Relaxed structures from a DFT study of interstitial Be at the In core of the 30° Shockley partial in InP (F-43m)

They can include metastable forms and reference structures, such as a clean host or a free molecule. Learned potentials proposed many of the starting structures, and made any amorphous part.

The defect in the dipole's cell (BeIn288P288, charge +3, net moment 1 μB), relaxed in r2SCAN:
577
Lattice="22.3452 -20.4671 0.9988 21.172 20.4671 -0.9253 0 0 16.707" pbc="T T T"
P 13.004 9.791 -0.396
In 27.532 7.24 -0.275
P 27.513 9.786 -0.266
In 15.435 10.625 -0.278
In 29.906 10.656 -0.338
P 15.468 13.191 -0.255
P 17.897 6.387 -0.231
P 25.139 6.376 -0.208
In 20.313 7.225 -0.199
P 20.288 9.78 -0.212
In 22.699 10.627 -0.21
P 22.702 13.182 -0.168
In 17.896 14.035 -0.178
In 25.108 14.033 -0.204
P 17.968 16.596 -0.087
P 25.133 16.587 -0.117
In 20.395 17.468 -0.063
In 15.858 0.445 0.036
In 22.93 0.413 0.025
P 13.522 -0.476 0.141
In 20.699 -2.986 0.174
In 27.98 -2.997 0.244
In 13.55 -3.03 0.295
P 30.526 -7.237 0.4
P 32.974 -3.756 0.393
In 11.178 -6.558 0.486
In 32.945 -6.348 0.496
P 11.228 -4.046 0.496
P 8.739 -7.276 0.622
In 6.347 -3.001 0.739
In 35.418 -2.958 0.838
P 6.393 -0.44 0.874
In 4.061 0.47 0.994
P 42.949 -0.438 1.088
In 40.56 0.427 1.144
P 35.634 -0.411 1.246
P 4.407 3.004 1.248
In 6.86 3.834 1.308
P 6.921 6.391 1.424
In 35.938 3.911 1.51
P 9.976 -0.634 1.633
P 35.974 6.449 1.554
In 9.359 7.203 1.621
P 11.893 2.924 1.718
P 33.521 3.156 1.699
In 31.137 7.303 1.697
P 31.133 9.84 1.732
In 11.792 10.671 1.674
In 14.303 3.827 1.843
In 28.77 3.864 1.817
P 14.245 6.384 1.764
P 28.754 6.409 1.807
In 16.669 7.227 1.847
P 16.656 9.786 1.819
In 26.308 10.632 1.833
P 26.404 2.968 1.937
P 21.525 6.375 1.898
In 23.929 7.227 1.883
P 23.905 9.78 1.877
In 19.076 10.629 1.874
P 19.095 13.189 1.913
P 26.307 13.183 1.872
In 21.51 14.043 1.929
P 31.264 -0.457 1.984
P 19.185 2.975 1.952
In 21.593 3.823 1.964
P 21.568 16.601 2.022
In 23.98 17.468 1.996
P 24.169 -0.447 2.113
In 12.244 0.414 2.144
In 19.344 0.427 2.135
In 26.553 0.418 2.067
In 33.505 0.672 2.143
P 16.946 -0.426 2.186
P 19.511 -17.484 2.305
In 21.93 -16.618 2.254
P 22 -14.062 2.337
In 24.42 -13.212 2.343
In 21.995 -6.394 2.343
P 21.927 -3.839 2.267
In 17.101 -2.978 2.301
In 24.335 -2.999 2.275
In 17.211 -13.179 2.394
P 24.442 -10.653 2.375
P 17.203 -10.632 2.426
In 19.615 -9.789 2.376
In 26.863 -9.814 2.42
P 26.853 -7.251 2.39
P 19.584 -7.236 2.36
In 14.754 -6.398 2.449
P 14.709 -3.844 2.41
P 29.228 -3.844 2.363
In 31.639 -2.971 2.404
In 29.273 -6.41 2.465
In 9.963 -3.096 2.478
P 31.726 -10.684 2.567
In 12.377 -9.808 2.566
P 12.358 -7.264 2.61
P 34.161 -7.209 2.617
In 7.531 -6.426 2.716
In 36.604 -6.415 2.823
P 7.56 -3.879 2.776
In 7.825 0.433 2.804
P 36.666 -3.849 2.906
In 39.119 -3.021 3.009
P 2.967 -0.439 3.097
P 39.384 -0.468 3.223
In 0.581 0.435 3.152
In 37.01 0.362 3.317
P 8.136 2.932 3.379
P 37.058 2.943 3.575
In 10.593 3.725 3.746
P 10.584 6.31 3.729
In 34.777 7.282 3.653
In 32.32 4.008 3.786
P 32.347 6.52 3.793
In 13 7.21 3.834
P 13.007 9.788 3.775
In 29.921 10.676 3.826
P 29.99 3.002 3.892
P 17.888 6.375 3.947
In 27.544 7.246 3.903
P 27.527 9.795 3.914
In 15.434 10.629 3.899
P 15.46 13.196 3.924
P 15.526 2.972 3.969
In 17.951 3.818 4.023
In 25.21 3.832 4.026
P 25.15 6.382 3.972
In 20.304 7.223 3.98
P 20.288 9.78 3.964
In 22.698 10.635 3.967
P 22.716 13.193 4.007
In 17.888 14.033 4.005
In 25.125 14.054 3.974
In 30.083 0.447 4.057
P 22.819 2.969 4.063
P 17.949 16.594 4.106
P 25.192 16.614 4.057
In 20.373 17.46 4.12
P 27.735 -0.452 4.195
P 20.581 -0.439 4.21
In 15.659 0.428 4.236
In 22.968 0.419 4.192
P 23.126 -17.475 4.335
In 25.551 -16.611 4.341
In 20.716 -2.991 4.349
In 18.303 -16.625 4.404
P 25.627 -14.054 4.435
In 20.796 -13.208 4.431
P 23.208 -7.244 4.439
P 18.317 -3.841 4.382
P 25.566 -3.847 4.385
In 27.977 -2.999 4.418
P 13.221 -0.432 4.369
P 18.378 -14.068 4.472
In 28.054 -13.21 4.503
P 20.809 -10.651 4.463
P 28.091 -10.644 4.52
In 16.006 -9.793 4.525
In 23.227 -9.803 4.46
P 15.975 -7.246 4.52
In 18.379 -6.393 4.451
In 25.626 -6.408 4.467
In 13.476 -2.981 4.475
P 13.604 -10.653 4.622
In 30.518 -9.801 4.635
P 30.534 -7.216 4.574
P 32.988 -3.688 4.567
In 11.114 -6.348 4.669
In 32.947 -6.309 4.675
P 11.058 -3.762 4.688
P 8.733 -7.246 4.795
In 6.434 -2.994 4.906
In 33.707 0.561 4.937
In 35.485 -3.007 5.014
P 6.734 -0.436 4.995
In 4.29 0.429 5.132
P 42.883 -0.446 5.287
In 40.502 0.427 5.362
P 4.443 2.983 5.41
P 35.907 -0.505 5.474
In 6.883 3.816 5.463
P 6.931 6.38 5.585
In 35.939 3.853 5.699
P 35.936 6.4 5.738
In 9.363 7.202 5.787
In 11.794 10.665 5.841
P 11.841 2.889 5.925
P 33.401 3.032 5.925
P 14.229 6.361 5.944
In 31.121 7.333 5.871
P 31.129 9.861 5.91
In 14.272 3.795 6.031
In 28.799 3.852 5.974
P 28.761 6.396 5.994
In 16.656 7.213 6.022
P 16.651 9.775 5.993
In 19.072 10.623 6.05
In 26.306 10.627 6.009
P 19.19 2.976 6.124
P 26.428 2.974 6.13
In 21.596 3.825 6.138
P 21.525 6.377 6.073
In 23.928 7.229 6.057
P 23.902 9.779 6.053
P 19.098 13.182 6.086
P 26.3 13.177 6.054
In 21.513 14.042 6.101
P 31.471 -0.232 6.206
P 21.577 16.601 6.188
In 23.988 17.478 6.154
P 16.967 -0.435 6.282
P 24.152 -0.449 6.306
In 19.358 0.427 6.269
In 26.526 0.425 6.253
In 21.926 -16.612 6.426
P 19.506 -17.483 6.47
P 21.999 -14.056 6.512
In 24.419 -13.196 6.519
P 24.45 -10.636 6.549
P 19.576 -7.245 6.544
In 21.988 -6.401 6.523
P 14.71 -3.852 6.535
P 21.923 -3.844 6.452
P 29.277 -3.778 6.541
In 17.101 -2.985 6.456
In 24.33 -3.003 6.454
In 17.191 -13.209 6.572
P 17.19 -10.655 6.61
In 19.604 -9.802 6.556
In 26.874 -9.793 6.599
P 26.877 -7.223 6.567
In 14.761 -6.402 6.604
In 29.302 -6.373 6.642
In 31.712 -2.945 6.63
In 12.102 0.406 6.564
P 31.728 -10.686 6.738
In 12.379 -9.806 6.697
P 12.361 -7.265 6.697
Be 31.729 1.849 6.692
P 34.163 -7.216 6.78
In 7.525 -6.442 6.904
In 9.926 -3.096 6.917
In 36.605 -6.425 7.016
P 7.528 -3.899 6.997
P 36.661 -3.86 7.125
In 39.104 -3.007 7.202
P 3.005 -0.427 7.187
In 7.68 0.449 7.229
In 0.614 0.436 7.273
P 39.326 -0.45 7.459
In 36.958 0.455 7.596
P 8.089 2.967 7.58
P 9.931 -0.625 7.741
P 37.088 3.002 7.774
In 34.806 7.334 7.843
In 10.559 3.743 7.942
P 10.574 6.323 7.907
P 13.006 9.789 7.947
P 30.165 2.892 7.992
P 32.358 6.599 7.976
In 12.995 7.212 8.009
In 29.902 10.659 8.011
P 15.555 2.977 8.141
In 32.455 4.125 8.115
P 17.893 6.388 8.123
P 25.14 6.378 8.149
In 27.535 7.231 8.082
P 20.285 9.782 8.141
P 27.515 9.777 8.091
In 15.437 10.619 8.076
In 22.695 10.631 8.145
P 15.473 13.184 8.103
P 22.812 2.967 8.239
In 17.965 3.837 8.194
In 25.202 3.831 8.205
In 20.308 7.228 8.155
P 22.701 13.185 8.186
In 17.899 14.032 8.178
In 25.106 14.037 8.152
P 25.132 16.591 8.236
P 17.973 16.593 8.272
In 20.4 17.466 8.294
P 27.705 -0.484 8.367
P 20.535 -0.432 8.393
In 30.074 0.293 8.397
In 15.857 0.445 8.388
In 22.932 0.416 8.377
P 23.135 -17.475 8.497
In 25.562 -16.614 8.497
In 20.7 -2.983 8.526
P 13.521 -0.477 8.493
In 18.341 -16.609 8.573
P 25.63 -14.056 8.599
In 20.803 -13.203 8.607
P 20.815 -10.648 8.64
In 23.231 -9.804 8.637
P 23.21 -7.247 8.615
In 18.369 -6.382 8.628
In 25.626 -6.415 8.644
P 25.561 -3.855 8.56
P 18.296 -3.828 8.56
In 13.549 -3.029 8.647
In 27.975 -3.038 8.613
P 18.386 -14.057 8.65
In 28.06 -13.225 8.668
P 28.09 -10.656 8.694
In 16.002 -9.773 8.703
P 15.96 -7.225 8.699
P 13.585 -10.596 8.798
In 30.516 -9.813 8.808
P 30.528 -7.228 8.752
In 11.177 -6.557 8.837
In 32.95 -6.355 8.846
P 11.227 -4.045 8.848
P 32.987 -3.745 8.765
P 8.737 -7.274 8.973
In 6.347 -3.002 9.091
In 35.441 -2.976 9.203
P 6.393 -0.44 9.226
In 4.061 0.47 9.346
P 42.968 -0.443 9.452
In 40.585 0.425 9.519
P 35.667 -0.425 9.629
P 4.405 3.005 9.598
In 6.859 3.832 9.659
P 6.919 6.39 9.775
In 35.999 3.934 9.899
P 35.982 6.466 9.917
P 9.975 -0.634 9.984
In 9.358 7.199 9.972
In 11.795 10.656 10.02
P 11.89 2.923 10.071
P 33.583 3.162 10.133
P 14.242 6.384 10.116
P 28.781 6.358 10.141
In 31.129 7.345 10.099
P 31.128 9.87 10.092
In 14.3 3.826 10.196
In 28.848 3.809 10.223
In 16.666 7.225 10.202
In 23.925 7.231 10.237
P 16.654 9.783 10.176
P 23.903 9.782 10.229
In 19.074 10.628 10.229
In 26.307 10.632 10.187
P 26.307 13.183 10.225
P 19.183 2.976 10.303
P 26.457 2.957 10.272
In 21.589 3.825 10.316
P 21.522 6.377 10.25
P 19.096 13.187 10.269
In 21.511 14.042 10.285
P 21.571 16.599 10.379
In 23.983 17.469 10.351
P 24.155 -0.45 10.471
P 31.337 -0.486 10.463
P 16.945 -0.424 10.538
In 12.243 0.413 10.497
In 19.342 0.428 10.487
In 26.535 0.408 10.463
In 33.565 0.669 10.507
P 19.526 -17.483 10.644
In 21.943 -16.616 10.598
P 21.925 -3.839 10.62
In 24.333 -3.003 10.635
P 22.003 -14.06 10.686
In 24.423 -13.212 10.694
P 24.443 -10.653 10.727
In 19.619 -9.785 10.731
P 26.854 -7.253 10.745
P 19.584 -7.233 10.713
In 21.995 -6.394 10.697
P 29.234 -3.85 10.731
In 17.102 -2.976 10.654
In 17.225 -13.171 10.754
P 17.207 -10.625 10.78
In 26.864 -9.817 10.775
In 14.756 -6.394 10.802
In 29.276 -6.421 10.826
P 14.709 -3.841 10.762
In 9.963 -3.097 10.831
In 31.663 -3.03 10.812
P 31.725 -10.688 10.917
In 12.381 -9.798 10.924
P 12.358 -7.256 10.963
P 34.167 -7.227 10.961
In 7.531 -6.426 11.069
P 7.56 -3.879 11.129
In 36.606 -6.425 11.18
In 7.825 0.432 11.156
P 36.672 -3.857 11.273
In 39.123 -3.023 11.367
P 2.977 -0.44 11.454
In 0.593 0.436 11.514
P 39.378 -0.468 11.587
In 37.021 0.409 11.684
P 8.133 2.931 11.732
P 37.134 2.975 11.94
In 34.786 7.298 12.025
In 10.591 3.724 12.1
P 10.582 6.309 12.083
P 13.005 9.784 12.129
In 32.357 4.024 12.209
P 32.353 6.535 12.16
In 12.999 7.207 12.188
In 27.553 7.225 12.247
In 29.916 10.684 12.195
P 15.524 2.973 12.322
P 30.043 2.966 12.303
P 17.886 6.374 12.302
P 25.154 6.377 12.315
In 20.302 7.223 12.334
P 20.287 9.779 12.318
P 27.53 9.779 12.255
In 15.432 10.626 12.255
In 22.697 10.635 12.322
P 15.46 13.193 12.282
In 25.126 14.054 12.328
P 22.828 2.969 12.401
In 17.949 3.817 12.376
In 25.224 3.828 12.367
P 22.717 13.192 12.362
In 17.888 14.031 12.36
P 25.193 16.613 12.412
In 30.089 0.404 12.524
P 17.952 16.592 12.462
In 20.376 17.459 12.476
P 27.728 -0.466 12.564
P 20.574 -0.438 12.563
In 15.658 0.429 12.59
In 22.958 0.419 12.551
P 23.128 -17.474 12.687
In 25.553 -16.613 12.694
P 25.56 -3.853 12.74
P 18.317 -3.837 12.735
In 20.716 -2.989 12.704
P 13.22 -0.431 12.723
In 18.362 -16.61 12.755
P 18.398 -14.054 12.829
P 25.625 -14.057 12.788
In 20.812 -13.2 12.784
P 20.815 -10.644 12.817
In 23.231 -9.801 12.813
P 23.206 -7.244 12.793
In 18.38 -6.389 12.804
In 25.624 -6.413 12.823
In 13.476 -2.98 12.83
In 27.972 -3.017 12.792
In 28.052 -13.217 12.856
P 28.087 -10.653 12.874
In 16.01 -9.784 12.881
P 15.977 -7.239 12.873
P 30.528 -7.238 12.932
P 32.992 -3.771 12.936
P 13.605 -10.638 12.977
In 30.515 -9.817 12.989
In 32.952 -6.365 13.03
In 11.115 -6.347 13.026
P 11.058 -3.76 13.042
P 8.731 -7.24 13.152
In 6.436 -2.995 13.26
In 35.453 -3.01 13.359
P 6.739 -0.437 13.351
In 4.296 0.429 13.489
P 42.886 -0.448 13.641
In 40.509 0.431 13.718
In 33.555 0.671 13.693
P 35.788 -0.469 13.76
P 4.441 2.983 13.767
In 6.882 3.815 13.818
P 6.93 6.377 13.94
In 35.984 3.923 14.032
P 35.983 6.458 14.094
In 9.362 7.198 14.142
P 33.577 3.132 14.235
In 11.795 10.655 14.2
P 11.84 2.889 14.279
P 14.228 6.362 14.301
P 28.756 6.401 14.339
In 31.13 7.325 14.262
P 16.65 9.775 14.349
P 31.129 9.857 14.267
In 14.272 3.796 14.387
In 28.782 3.854 14.363
P 21.528 6.375 14.422
In 16.656 7.213 14.377
In 23.933 7.223 14.407
P 23.904 9.775 14.403
In 19.072 10.621 14.405
In 26.309 10.62 14.354
P 19.098 13.181 14.441
P 26.302 13.171 14.404
P 19.193 2.975 14.474
P 26.409 2.967 14.469
In 21.601 3.823 14.482
In 21.513 14.041 14.456
P 21.578 16.599 14.543
In 23.989 17.477 14.509
P 16.965 -0.434 14.636
P 31.438 -0.418 14.568
In 19.356 0.426 14.625
In 26.519 0.416 14.633
P 24.142 -0.451 14.658
P 19.525 -17.481 14.835
In 21.939 -16.612 14.786
P 21.921 -3.841 14.806
In 17.101 -2.984 14.811
In 24.328 -3.002 14.813
P 22.002 -14.056 14.867
In 17.221 -13.173 14.928
In 24.419 -13.2 14.875
P 24.445 -10.643 14.904
In 19.617 -9.786 14.911
P 19.581 -7.234 14.898
P 26.862 -7.243 14.921
In 21.992 -6.396 14.878
P 14.71 -3.851 14.889
P 29.252 -3.83 14.899
In 12.103 0.406 14.919
P 17.205 -10.627 14.965
In 26.867 -9.807 14.954
In 14.76 -6.402 14.96
In 29.284 -6.402 15
In 31.675 -2.965 14.956
P 31.727 -10.692 15.094
In 12.376 -9.806 15.058
P 12.361 -7.265 15.052
P 34.164 -7.232 15.146
In 7.524 -6.44 15.262
In 9.927 -3.096 15.272
In 36.598 -6.414 15.365
P 7.528 -3.898 15.353
P 36.649 -3.844 15.468
P 3.006 -0.428 15.542
In 39.096 -3.006 15.55
In 0.615 0.436 15.628
In 7.681 0.449 15.584
P 39.285 -0.445 15.786
In 36.91 0.467 15.912
P 8.089 2.968 15.935
P 9.932 -0.625 16.097
P 37.1 3.011 16.115
In 34.768 7.304 16.193
In 10.56 3.744 16.297
In 32.334 3.937 16.324
P 10.574 6.324 16.264
P 32.357 6.475 16.313
P 29.987 3.005 16.449
In 12.995 7.215 16.368
P 15.558 2.978 16.495
In 17.971 3.836 16.547
In 30.133 0.465 16.589
P 22.801 2.964 16.588
In 25.192 3.826 16.552
P 20.532 -0.435 16.748
P 27.768 -0.447 16.701
P 23.135 -17.476 16.862
In 18.343 -16.608 16.934
In 25.562 -16.615 16.856
P 18.294 -3.831 16.915
P 25.569 -3.846 16.912
P 18.395 -14.054 17.005
P 25.629 -14.058 16.956
In 20.808 -13.201 16.963
In 28.059 -13.227 17.024
P 28.088 -10.66 17.049
P 20.818 -10.645 16.994
In 23.233 -9.8 16.992
P 23.212 -7.243 16.969
In 18.365 -6.385 16.984
In 25.628 -6.405 16.997
In 15.991 -9.782 17.057
P 15.956 -7.231 17.054
P 13.577 -10.617 17.153
In 30.514 -9.816 17.163
